Simulation summary

HSE06 ΔSCF on r2SCAN geometries run on InGaZnO4 with an amorphous structure, O atom (of a hydroxyl; neighbours Ga at 1.84 Å (which has 5 O), Zn at 2.00 Å (5 O); H at 0.995 Å; 1.0 Å from the defect) at interstitial H (charge -1; as a hydroxyl; nearest metals Zn at 2.3 Å, Ga at 2.5 Å, Zn at 2.8 Å, Ga at 2.9 Å and Ga at 3.2 Å) (remark: a learned potential made the glass; it may ionize in a larger cell; metals trap two of the electrons, and in HSE06 such forms are almost never as stable as charge +1; includes a lasting rearrangement of the glass; without the cell's charged background, about 0.2 eV higher per unit of positive charge) finished: O 1s core-level binding energy shift relative to the O average in the defect-free film = 1.18 eV
PBEsol ΔSCF on HSE06 geometries run on SiO2/strained-Si0.5Ge0.5(001) (in-plane lattice constant of Si), O atom (bonded to 2 Si at 1.60 Å with an angle of 164°; 5.5 Å from the defect's centre; 3.6 Å into the amorphous SiO2 from the interface) at interstitial H (charge +1; 4.8 Å into the amorphous SiO2 from the interface) in a stack (remark: atoms' shifts narrowly missed their lab check; one small model of the interface; the alloy is an ordered stand-in) finished: EB − ⟨EB⟩ for O 1s (average taken inside the amorphous SiO2 without the defect) = 0.45 eV, ΔE_init(O 1s) relative to the mean binding energy inside defect-free a-SiO2 = 0.49 eV, total minus initial-state O 1s BE shift, both measured from the mean line inside the amorphous SiO2 with the defect absent = -0.04 eV
HSE06 ΔSCF on r2SCAN geometries run on amorphous 2:1:1 indium-gallium-zinc oxide, O atom (of a hydroxyl; neighbours In at 2.18 Å (which has 5 O), In at 2.28 Å (6 O), In at 2.38 Å (5 O); H at 0.977 Å; 0.98 Å from the defect) at interstitial H (charge +1; as a hydroxyl; nearest metals In at 2.6 Å, Ga at 2.6 Å, In at 2.7 Å, Ga at 2.8 Å and In at 2.8 Å) (remark: a learned potential made the glass; without the cell's charged background, about 0.2 eV higher per unit of positive charge) finished: O 1s core-level binding energy shift relative to the O average in the defect-free film = 1.78 eV
PBEsol ΔSCF on r2SCAN geometries run on m-HfO2, hydrogen–oxygen defect pair (H_i–O_i), charge -1, atom: O with 3 Hf at 2.08 to 2.11 Å and 3 O at 2.29 to 2.61 Å, 2.3 Å from the defect (remark: such values missed their lab check) finished: O 1s binding energy shift with respect to the corresponding site in the pristine bulk = -0.69 eV, O 1s core-level binding energy shift relative to the average over O sites in the perfect crystal = -0.93 eV
PBEsol ΔSCF on HSE06 geometries run on ZrO2/SiO2 bilayer on (001) silicon, O atom (bonded to 3 Zr at 1.95 to 2.26 Å; 0.1 Å into the amorphous SiO2 from the SiO2/ZrO2 interface nearest the channel's lower face) in a stack (remark: atoms' shifts narrowly missed their lab check; one small model of the interface; a final state kept from drawing electrons into an empty level) finished: O 1s photoelectron peak shift in binding energy, zeroed at the mean line within the amorphous SiO2 film on the channel's upper side = -1.19 eV, O 1s binding energy shift due to initial-state effects, relative to the line averaged over the interior of the amorphous SiO2 film on the channel's upper side = 0.02 eV, O 1s CLS, final-state part (ref. mean line inside a-SiO2 on top channel face) = -1.21 eV
HSE06 ΔSCF on r2SCAN geometries run on corundum (Al2O3), missing oxygen atom, charge +2, atom: O with 4 Al at 1.87 to 1.97 Å, 2.4 Å from the defect (remark: such values missed their lab check) finished: O 1s core-level binding energy shift from the defect-free crystal = 1.04 eV
LAK ΔSCF on r2SCAN geometries run on amorphous InGaO_x (In/Ga = 3/1), O atom (neighbours Ga at 1.85 Å (which has 4 O), In at 2.12 Å (4 O), In at 2.17 Å (6 O)), defect-free, quenched sample 2 (remark: not checked against measurements; a learned potential made the glass) finished: O 1s core-level binding energy shift relative to the O average in the defect-free film = 0.36 eV
RPBE ΔSCF on r2SCAN+rVV10 geometries run on clean NiSi(010) (Pnma setting, b the shortest axis), O atom (bonded to C, and to Si of the surface) of intact adsorbed COS, coverage 0.89 per nm² (remark: not checked against measurements; the thin slab distorts; the surface is metastable, as it has a lower form) finished: chemical shift of the oxygen 1s binding energy relative to oxygen bonded to carbon in COS vapour, corrected by adding the work function of the adsorbate-free surface = -3.98 eV